Computed values

GeO2 on Ge(001), Ge atom (bonded to 3 Ge at 2.46 to 2.52 Å; 0.0 Å from the defect's centre; 0.6 Å into the Ge from the interface) at a Ge dangling bond (backed by three Ge) (charge -1; 0.6 Å into the Ge from the interface) in a stack | PBEsol ΔSCF on HSE06 geometries (remark: atoms' shifts narrowly missed their lab check; one small model of the interface) | binding-energy shift of the Ge 2p photoemission line from its mean position in the defect-free Ge interior -0.93 eV | Ge 2p initial-state shift with respect to the average binding energy in the interior of the germanium without the defect -0.97 eV | core-hole relaxation contribution to the Ge 2p photoelectron binding-energy shift, with zero at the mean line inside the defect-free germanium 0.04 eV
SiO₂ on strain-relaxed Si₀.₇₅Ge₀.₂₅(001), Ge atom (bonded to 3 Si at 2.38 to 2.48 Å; 0.0 Å from the defect's centre; 0.4 Å into the Si0.75Ge0.25 from the interface) at a Ge dangling bond (backed by three Si) (charge -1; 0.4 Å into the Si0.75Ge0.25 from the interface) in a stack | r2SCAN ΔSCF on HSE06 geometries (remark: atoms' shifts narrowly missed their lab check; one small model of the interface; the alloy is an ordered stand-in) | shift in the germanium 2p core-electron binding energy from its mean inside the pristine Si₀.₇₅Ge₀.₂₅ -1.30 eV
fully strained Si₀.₅Ge₀.₅ on Si(001), Ge atom (bonded to 3 Si at 2.38 to 2.40 Å and 1 Ge at 2.43 Å; 3.8 Å from the defect's centre; 0.7 Å into the Si0.5Ge0.5 from the interface) at a Ge vacancy (charge 0; 3.5 Å into the Si0.5Ge0.5 from the interface) in a stack | r2SCAN ΔSCF on HSE06 geometries (remark: atoms' shifts narrowly missed their lab check; one small model of the interface) | Ge 2p core-level shift relative to the same atom in the defect-free structure -0.12 eV
m-zirconia, pair made of a Nb-on-Zr substitution and a Ge-on-Zr substitution (NbZr–GeZr), charge +1, atom: Ge with 6 O at 1.86 to 2.15 Å, part of the defect | HSE06 ΔSCF on r2SCAN geometries (remark: such values missed their lab check) | Ge 2p XPS chemical shift vs. Ge on the Zr site (q = 0) 0.15 eV
α-quartz germanium dioxide, pair made of a H interstitial and a N-on-O substitution (Hᵢ–N_O), charge 0, atom: Ge with 3 O at 1.76 Å and 1 N at 1.81 Å, 1.8 Å from the defect | r2SCAN ΔSCF (remark: such values missed their lab check) | Ge 2p core-level shift (CLS) referenced to the ideal bulk crystal -0.25 eV | initial-state component of the germanium 2p XPS chemical shift, referenced to the defect-free host -0.15 eV | final-state term of the Ge 2p CLS (referenced to the defect-free bulk) -0.10 eV
A-lanthanum oxide, pair made of the O vacancy and a Ge-on-La substitution (VO–GeLa), charge +3, on the O site with 6 La at 2.73 Å and the O site with 4 La at 2.37 to 2.45 Å, atom: Ge with 4 O at 1.78 to 1.80 Å, part of the defect | r2SCAN ΔSCF (remark: such values missed their lab check) | Ge 2p XPS chemical shift vs. Ge on the La site (q = +1) 0.11 eV | Ge 2p initial-state CLS vs. Ge_La (q = +1) 0.10 eV | final-state relaxation contribution to the Ge 2p BE shift (reference: Ge on the La sublattice at charge +1) 0.01 eV
cubic yttrium oxide [Ia3̄], pair made of the Y vacancy and a Ge-on-Y substitution (VY–GeY), charge -2, on the Y site with 6 O at 2.28 Å and the Y site with 6 O at 2.25 to 2.33 Å, atom: Ge with 4 O at 1.76 to 1.82 Å, part of the defect | PBEsol ΔSCF on r2SCAN geometries (remark: such values missed their lab check) | Ge 2p XPS chemical shift vs. Ge on the Y site (q = +1) -0.78 eV
germanium, pair made of an O interstitial and substitutional Sb (Oᵢ–Sb_Ge), at the measured lattice, charge +1, atom: Ge with 1 O at 1.79 Å, 2 Ge at 2.41 to 2.42 Å and 1 Sb at 2.60 Å, 1.8 Å from the defect | HSE06 ΔSCF on r2SCAN geometries (remark: such values missed their lab check; one k-point can split like atoms by about 0.3 eV; it made Ge-O's shifts about four times too small) | Ge 2p core-level shift (CLS) referenced to the ideal bulk crystal 0.68 eV
HfO2/SiO2 on Si0.75Ge0.25(001) strained to Si, Ge atom (bonded to 1 B at 2.08 Å, 2 Si at 2.38 to 2.40 Å and 1 Ge at 2.43 Å; bonded to the added B; 1.7 Å into the Si0.75Ge0.25 from the Si0.75Ge0.25/SiO2 interface at the channel's lower face) at a Si dangling bond (backed by two Ge and one O) with B in place of the Si (charge 0; 0.9 Å into the Si0.75Ge0.25 from the Si0.75Ge0.25/SiO2 interface at the channel's lower face) in a stack | HSE06 ΔSCF (remark: atoms' shifts narrowly missed their lab check; one small model of the interface; the alloy is an ordered stand-in) | Ge 2p core-level shift relative to the same atom in the defect-free structure -0.04 eV